Hg6SiPo4S4 (space group #216)
functional: HSE06 with spin-orbit coupling
band gap by HSE06 with spin-orbit coupling: 0.00 eV
inversion energy by HSE06 (negative if inverted): -0.27 eV

Nb5N4 (space group #87)
functional: r²SCAN
net magnetic moment: 0.00 μB per atom

CaZn2O3 (space group R-3m)
functional: r²SCAN
formation energy: -1.95 eV per atom

Pb2PoS (space group #194)
functional: r²SCAN
net magnetic moment: 0.00 μB per atom

Mn5Ga3Ge2 (space group #63)
functional: r²SCAN
remark: the magnetic order is undecided
largest atomic moment: 3.52 μB
magnetisation: 0.00 T
size of the spin polarisation at Fermi level: 0.00 %
lead of parallel spins over the best other order: -15 meV per magnetic atom

Be4Sn5As4 (space group #216)
functional: HSE06
theoretical band gap: 1.87 eV

NaBi (space group P4/mmm), (101) surface
functional: r2SCAN+rVV10
work function: 3.60 eV

gamma-Nb5Si3, (10-11) surface plane
functional: r²SCAN
surface energy: 2.35 J/m²

InIrO (space group #2)
functional: r²SCAN
density: 12.30 g/cm³
energy above competing phases: 111 meV/atom
cohesive energy: 5.08 eV/atom
states at Fermi level: 0.32 per eV per atom

Mg3GeO5 (space group #63)
functional: r²SCAN
density: 4.33 g/cm³
energy above competing phases: 137 meV/atom
cohesive energy: 5.10 eV/atom

TiBe6 (space group #139)
functional: r²SCAN
volume: 9.2 Å³ per atom

MgCdTe2 (space group #113)
functional: r2SCAN+rVV10
density: 5.83 g/cm³
cohesive energy: 2.73 eV/atom